[G0W0 with spin-orbit coupling] In2SiF6 (C2/m): calculated Eg = 5.62 eV
[HSE06 hybrid DFT] tetragonal HfBr2F2 (I4/mmm): calculated Eg = 3.81 eV
[GW (G₀W₀@r2SCAN)] Ra2SrHf3O9 (P21/c): calculated Eg = 5.82 eV
[r2SCAN meta-GGA] orthorhombic Li10Ti2Si3O15 (Cmc21): calculated Eg = 4.19 eV
[HSE06 hybrid DFT] rhombohedral cesium tin fluoride (CsSnF3) (R3m): calculated Eg = 3.95 eV
[r2SCAN meta-GGA] hexagonal Sm3WO6(BO3) (P63) (remark: 4f levels left out): calculated Eg = 3.81 eV
[r2SCAN+rVV10] cubic ScNb2Al (F-43m): calculated Eg = 0.00 eV
[r2SCAN meta-GGA] hexagonal Sc3Zr2Si3 (P63/mcm): calculated Eg = 0.00 eV
[HSE06 hybrid DFT] rhombohedral Cs4CdP2 (R-3m): calculated Eg = 1.39 eV
[r2SCAN+rVV10] orthorhombic Hf3AlN (Cmcm): calculated Eg = 0.00 eV
[HSE06 hybrid DFT] monoclinic ruthenium tetraphosphide (RuP4) (C2/m): calculated Eg = 0.00 eV; vs expt.: RuP4 (r, CdP4 type, P21/c): band gap 0.38 eV (powder, 300 to 500 K, thermal gap, twice the resistivity activation energy, resistivity vs temperature)
[GW (G₀W₀@r2SCAN)] Na3PSe2S2 (Fmm2): calculated Eg = 3.50 eV
[HSE06 hybrid DFT] CsCl-type potassium bromide: calculated Eg = 5.32 eV; vs expt.: KBr (rock-salt, Fm-3m): band gap 7.5 eV (approximate)
[HSE06 hybrid DFT] orthorhombic zinc gallate (ZnGa2O4) (Pbam): calculated Eg = 3.44 eV
[r2SCAN meta-GGA] monoclinic LuMgF5 (C2/c): calculated Eg = 7.30 eV
[r2SCAN meta-GGA] rhombohedral Cs2KWO3F3 (R3m): calculated Eg = 5.00 eV